## amorphous ZrO2 on amorphous Al2O3, O atom (bonded to 3 Al at 1.75 to 1.87 Å; 3.7 Å from the defect's centre; 1.7 Å into the amorphous Al2O3 from the interface) at an O vacancy (charge 0; 3.0 Å into the amorphous Al2O3 from the interface) in a stack
r2SCAN ΔSCF on HSE06 geometries results
remark: atoms' shifts narrowly missed their lab check; one small model of the interface; includes this model's interface dipole
O 1s CLS vs. mean BE inside defect-free a-ZrO2: 1.17 eV

## amorphous InGaZn4O7 capped with amorphous Al2O3, O atom (bonded to 1 Al at 1.88 Å, 1 Ga at 1.90 Å and 2 Zn at 2.01 to 2.06 Å; 0.2 Å into the amorphous Al2O3 from the interface) in a stack
r2SCAN ΔSCF on HSE06 geometries results
remark: atoms' shifts narrowly missed their lab check; one small model of the interface
ΔEB(O 1s) referenced to the average line position inside the a-Al2O3 layer: 0.37 eV

## surface-fluorinated (-111)-oriented monoclinic HfO2 (fluorine areal density 18.3 nm⁻²), O atom (bonded to C, and to Hf of the surface) of intact adsorbed CF3COOH, coverage 0.76 per nm²
r2SCAN ΔSCF on r2SCAN+rVV10 geometries results
remark: not checked against measurements; the surface is metastable, as it has a lower form; a bond of the surface opens
O 1s BE shift (reference: O attached to C in CF3COOH vapor): 0.43 eV
initial-state contribution to the O 1s core-level shift relative to O bonded to C in gas-phase CF3COOH: 1.94 eV
electronic relaxation part of the oxygen 1s XPS shift, referenced to O attached to C in CF3COOH vapour: -1.51 eV

## amorphous GaZnO_x (Ga/Zn = 1/2), O atom (neighbours Zn at 1.95 Å (which has 4 O), Zn at 1.95 Å (4 O), Zn at 1.99 Å (3 O), Zn at 2.06 Å (4 O); 2.98 Å from the defect) at an O vacancy (charge 0; the missing O was bonded to 1 Ga and 2 Zn; nearest metals Zn at 1.3 Å, Ga at 1.6 Å, Zn at 1.7 Å, Zn at 3.4 Å and Ga at 3.5 Å)
r2SCAN ΔSCF results
remark: not checked against measurements; a learned potential made the glass
ΔBE(O 1s) relative to the O mean in the defect-free film: -0.87 eV

## amorphous InZnO_x (In/Zn = 2/1), O atom (neighbours In at 2.12 Å (which has 5 O), In at 2.13 Å (5 O), In at 2.18 Å (5 O)), defect-free, quenched sample 5
r2SCAN ΔSCF results
remark: not checked against measurements; a learned potential made the glass
ΔBE(O 1s) relative to the O mean in the defect-free film: 0.19 eV

## rhombohedral perovskite LaAlO3, substitutional Hf impurity at the Al site complexed with a substitutional N impurity at the O site, charge 0, atom: O with 1 Al at 1.84 Å, 1 Hf at 2.04 Å and 4 La at 2.47 to 3.05 Å, 2.0 Å from the defect
r2SCAN ΔSCF results
remark: such values missed their lab check
O 1s core-level shift relative to the perfect crystal: 0.17 eV
O 1s initial-state CLS vs. defect-free bulk: 0.27 eV
screening contribution to the O 1s binding-energy shift with respect to the pristine crystal: -0.10 eV

## amorphous In-Ga-Zn oxide (In:Ga:Zn = 4:1:1), O atom (neighbours Ga at 1.95 Å (which has 5 O), In at 2.14 Å (5 O), In at 2.16 Å (6 O), In at 2.20 Å (6 O)), defect-free, quenched sample 5
r2SCAN ΔSCF results
remark: not checked against measurements; a learned potential made the glass
ΔBE(O 1s) relative to the O mean in the defect-free film: 0.07 eV

## (0001) GaN capped with Al2O3, O atom (bonded to 3 Al at 1.73 to 1.86 Å; 3.0 Å from the defect's centre; 2.9 Å into the amorphous Al2O3 from the interface at the Ga face (0001) of GaN) at an O vacancy with added H (charge +1; 0.7 Å into the amorphous Al2O3 from the interface at the Ga face (0001) of GaN) in a stack
PBEsol ΔSCF on HSE06 geometries results
remark: atoms' shifts narrowly missed their lab check; one small model of the interface; the glass has partly ordered
O 1s CLS vs. mean BE inside defect-free a-Al2O3: -0.07 eV
O 1s core-level shift in the initial-state approximation, relative to the average for atoms inside the amorphous Al2O3 in the absence of the defect: -0.06 eV
O 1s final-state shift, referenced to the mean peak position in the interior of the pristine amorphous Al2O3: -0.01 eV

## HfO2/SiO2/Si0.5Ge0.5(001) (channel strained to Si), O atom (bonded to 2 Si at 1.61 to 1.70 Å with an angle of 161°; 1.7 Å from the defect's centre; at the Si0.5Ge0.5/SiO2 interface at the channel's lower face) at a Si dangling bond (backed by one Ge, one O and one Si) (charge -1; at the Si0.5Ge0.5/SiO2 interface at the channel's lower face) in a stack
r2SCAN ΔSCF on HSE06 geometries results
remark: atoms' shifts narrowly missed their lab check; one small model of the interface; the alloy is an ordered stand-in
O 1s core-level shift (CLS) referenced to the mean binding energy within the a-SiO2 on the channel's upper side in the absence of the defect: -2.22 eV

## α-Al2O3, substitutional Hf impurity at the Al site complexed with a substitutional Y impurity at the Al site, charge -1, atom: O with 2 Al at 1.80 to 2.02 Å, 1 Hf at 2.05 Å and 1 Y at 2.09 Å, 2.0 Å from the defect
r2SCAN ΔSCF results
remark: such values missed their lab check
O 1s core-level shift relative to the perfect crystal: -1.13 eV
O 1s initial-state CLS vs. defect-free bulk: -0.77 eV
screening contribution to the O 1s binding-energy shift with respect to the pristine crystal: -0.36 eV

## La-doped HfO2/SiO2 bilayer on the Si(001) substrate, O atom (bonded to 2 Si at 1.63 to 1.64 Å with an angle of 142°; 3.8 Å from the defect's centre; 2.0 Å into the amorphous SiO2 from the SiO2/HfO2 interface nearest the channel's lower face) at a Si dangling bond (backed by two Si and one O) with added OH (charge 0; 0.7 Å into the amorphous SiO2 from the Si/SiO2 interface at the channel's lower face) in a stack
HSE06 ΔSCF results
remark: atoms' shifts narrowly missed their lab check; one small model of the interface
O 1s binding energy shift with respect to the same atom without the defect: 0.09 eV

## amorphous InZnO_x (In/Zn = 1/1), O atom (of a hydroxyl; neighbours Zn at 2.04 Å (which has 4 O), Zn at 2.11 Å (5 O), Zn at 2.14 Å (4 O); H at 0.974 Å; 0.97 Å from the defect) at interstitial H (charge -1; as a hydroxyl; nearest metals Zn at 2.4 Å, Zn at 2.5 Å, Zn at 2.6 Å, Zn at 2.8 Å and In at 3.3 Å)
LAK ΔSCF on r2SCAN geometries results
remark: a learned potential made the glass; it may ionize in a larger cell; metals trap two of the electrons, and in HSE06 such forms are almost never as stable as charge +1; without the cell's charged background, about 0.2 eV higher per unit of positive charge
ΔBE(O 1s) relative to the O mean in the defect-free film: 1.05 eV